DFT results

r2SCAN with semicore states predicts that a Zn atom (bonded to 5 O at 1.91 to 2.41 Å) in reduced-density amorphous InGaZnO4 (ρ = 5.53 g cm⁻³) (defect-free, melt-quenched sample 1) (remark: such values missed their lab check; a learned potential made the glass) has a ⁶⁷Zn NQCC (C_Q) of -19.2 MHz.
HSE06 on r2SCAN geometries predicts that a Zn atom (bonded to 4 O; 3.88 Å from the defect) at an O vacancy (charge 0; the missing O was bonded to 1 In and 3 Zn; nearest metals Zn at 1.7 Å, Zn at 1.8 Å, Zn at 2.1 Å, In at 2.2 Å and Zn at 2.9 Å) in amorphous In-Zn-O with In:Zn = 1:5 (remark: such values missed their lab check; a learned potential made the glass; it may ionize in a larger cell) has a ⁶⁷Zn NQCC (C_Q) of 26.2 MHz.
LAK on r2SCAN geometries predicts that a Zn atom (bonded to 4 O at 1.96 to 2.02 Å) in amorphous In-Zn-O with In:Zn = 1:3 (defect-free, melt-quenched sample 4) (remark: such values missed their lab check; a learned potential made the glass) has a ⁶⁷Zn NQCC (C_Q) of 11.9 MHz.
r2SCAN predicts that a Zn atom (bonded to 5 O; 3.51 Å from the defect) at interstitial H (charge -1; as H on metal; nearest metals In at 1.9 Å, Zn at 1.9 Å, Zn at 3.0 Å, In at 3.1 Å and In at 3.3 Å) in amorphous In-Ga-Zn oxide (In:Ga:Zn = 5:1:6) (remark: such values missed their lab check; a learned potential made the glass; usually not the lowest form at this charge) has a ⁶⁷Zn NQCC (C_Q) of 23.2 MHz and an asymmetry η_Q of the quadrupole coupling tensor of 0.85.
HSE06 on r2SCAN geometries gives a Zn atom (bonded to 4 O; 3.32 Å from the defect) at an O vacancy (charge +2; the missing O was bonded to 4 Zn; nearest metals Zn at 2.0 Å, Zn at 2.1 Å, Zn at 2.2 Å, Zn at 2.8 Å and Zn at 3.3 Å) in amorphous In-Ga-Zn oxide (In:Ga:Zn = 1:1:4) (remark: such values missed their lab check; a learned potential made the glass) a ⁶⁷Zn NQCC (C_Q) of -20.3 MHz.
r2SCAN predicts that a Zn atom (bonded to 4 O; 3.27 Å from the defect) at an O vacancy holding two H (charge +2; as one H on metal and a hydroxyl; the missing O was bonded to 1 In and 2 Ga; nearest metals Ga at 2.0 Å, In at 2.0 Å, Ga at 2.5 Å, Zn at 3.5 Å and Ga at 3.5 Å) in amorphous In-Ga-Zn oxide (In:Ga:Zn = 2:3:1) (remark: such values missed their lab check; a learned potential made the glass) has a ⁶⁷Zn NQCC (C_Q) of 14.8 MHz and an asymmetry η_Q of the quadrupole coupling tensor of 0.42.
r2SCAN predicts that a Zn atom (bonded to 4 O; 3.25 Å from the defect) at an O vacancy holding one H (charge -1; as H on metal; the missing O was bonded to 1 Ga and 3 Zn; nearest metals Zn at 1.4 Å, Zn at 1.9 Å, Zn at 2.0 Å, Ga at 2.3 Å and Zn at 3.3 Å) in amorphous Ga-Zn-O with Ga:Zn = 1:5 (remark: such values missed their lab check; a learned potential made the glass; it may ionize in a larger cell; metals trap two of the electrons, and in HSE06 such forms are almost never as stable as charge +1) has a ⁶⁷Zn NQCC (C_Q) of 29.5 MHz and an asymmetry η_Q of the quadrupole coupling tensor of 0.56.
LAK on r2SCAN geometries predicts that a Zn atom (bonded to 3 O; to 4 O without the defect; 3.72 Å from the defect) at interstitial H (charge -1; as a hydroxyl; nearest metals Zn at 2.3 Å, Zn at 2.4 Å, In at 2.5 Å, In at 2.7 Å and In at 3.3 Å) in amorphous phase of In-Ga-Zn-O with 2:1:2 cation stoichiometry (remark: such values missed their lab check; a learned potential made the glass; metals trap two of the electrons, and in HSE06 such forms are almost never as stable as charge +1; includes a lasting rearrangement of the glass) has a ⁶⁷Zn NQCC (C_Q) of 53.3 MHz.
LAK on r2SCAN geometries predicts that a Zn atom (bonded to 4 O; 2.58 Å from the defect) at interstitial H (charge -1; as a hydroxyl; nearest metals Zn at 2.4 Å, Zn at 2.5 Å, Zn at 2.6 Å, In at 2.8 Å and Zn at 3.1 Å) in amorphous phase of In-Ga-Zn-O with 1:1:2 cation stoichiometry (remark: such values missed their lab check; a learned potential made the glass; it may ionize in a larger cell; metals trap two of the electrons, and in HSE06 such forms are almost never as stable as charge +1) has a ⁶⁷Zn NQCC (C_Q) of -27.6 MHz.
LAK on r2SCAN geometries predicts that a Zn atom (bonded to 4 O; 3.70 Å from the defect) at interstitial H (charge -1; as a hydroxyl; nearest metals Zn at 2.4 Å, Zn at 2.5 Å, Zn at 2.6 Å, Ga at 2.6 Å and Zn at 3.0 Å) in amorphous phase of In-Ga-Zn-O with 1:3:6 cation stoichiometry (remark: such values missed their lab check; a learned potential made the glass; metals trap two of the electrons, and in HSE06 such forms are almost never as stable as charge +1; includes a lasting rearrangement of the glass) has a ⁶⁷Zn NQCC (C_Q) of -14.2 MHz.
r2SCAN gives a Zn atom (bonded to 4 O; 2.83 Å from the defect) at an O vacancy holding one H (charge -1; as H on metal; the missing O was bonded to 3 In; nearest metals Ga at 1.6 Å, In at 2.1 Å, In at 2.1 Å, In at 2.2 Å and In at 3.9 Å) in amorphous phase of In-Ga-Zn-O with 10:1:1 cation stoichiometry (remark: such values missed their lab check; a learned potential made the glass; it may ionize in a larger cell; metals trap two of the electrons, and in HSE06 such forms are almost never as stable as charge +1) a ⁶⁷Zn NQCC (C_Q) of 22.5 MHz and an asymmetry η_Q of the quadrupole coupling tensor of 0.20.
LAK on r2SCAN geometries gives a Zn atom (bonded to 5 O; 3.34 Å from the defect) at interstitial H (charge -1; as a hydroxyl; nearest metals Ga at 2.5 Å, Ga at 2.6 Å, Ga at 2.9 Å, Ga at 3.0 Å and Zn at 3.2 Å) in amorphous phase of In-Ga-Zn-O with 1:2:1 cation stoichiometry (remark: such values missed their lab check; a learned potential made the glass; metals trap two of the electrons, and in HSE06 such forms are almost never as stable as charge +1) a ⁶⁷Zn NQCC (C_Q) of 17.2 MHz.